First-principles data

Within r2SCAN+rVV10, orthorhombic Cu2CdSnTe2S2(010) surface (space group Fmm2, orthorhombic) is found to have a γ_surf of 0.43 J/m^2.
Within r2SCAN+rVV10, tetragonal Hf2Ge(101) surface (space group I4/mcm, tetragonal) is found to have a γ_surf of 2.37 J/m^2.
The (010) surface of K3(SH)S (space group P21/c) was studied in r2SCAN+rVV10, where its γ_surf equals 0.28 J/m^2.
Within r2SCAN+rVV10, MAX-phase Zr2InN(0001) surface is found to have a γ_surf of 2.08 J/m^2.
The (20-21) surface of NbSe (space group P63/mmc) was studied in r2SCAN+rVV10 (remark: perhaps lowered by a distortion), where its γ_surf equals 0.73 J/m^2.
Within r2SCAN meta-GGA, rhombohedral In6WO12(21-31) surface (space group R-3, rhombohedral) (remark: perhaps lowered by a distortion) is found to have a γ_surf of 1.01 J/m^2.
tetragonal UAl2Ge(111) surface (space group P4/mmm, tetragonal) was studied in r2SCAN meta-GGA, where its γ_surf equals 1.28 J/m^2.
orthorhombic Sr2ZrO4(101) surface (space group Pbam, orthorhombic) was studied in r2SCAN meta-GGA, where its γ_surf equals 0.91 J/m^2.
The (11-24) surface of CaZnGe (space group P63/mmc) was studied in r2SCAN meta-GGA, where its γ_surf equals 0.97 J/m^2.
orthorhombic Sr2CuGeSi2(012) surface (space group Fmmm, orthorhombic) was studied in DFT (PBEsol), where its γ_surf equals 0.93 J/m^2.
cubic calcium hexafluorosilicate(100) surface (space group Fm-3m, cubic) was studied in r2SCAN meta-GGA, where its γ_surf equals 0.40 J/m^2.
Within r2SCAN meta-GGA, triclinic Li2Mg2Ag5(2-10) surface (space group P-1, triclinic) is found to have a γ_surf of 0.87 J/m^2.
Within r2SCAN meta-GGA, cubic GaAl3(111) surface (space group Pm-3m, cubic) is found to have a γ_surf of 0.75 J/m^2.
orthorhombic CuAlTeS(110) surface (space group I2_12_12_1, orthorhombic) was studied in r2SCAN+rVV10, where its γ_surf equals 0.54 J/m^2.
The (013) surface of Lu2Ni2Al (space group Immm) (no spin) was studied in r2SCAN+rVV10, where its γ_surf equals 1.78 J/m^2.
monoclinic CaMo5O8(011) surface (space group P2_1/c, monoclinic) was studied in r2SCAN meta-GGA, where its γ_surf equals 1.08 J/m^2.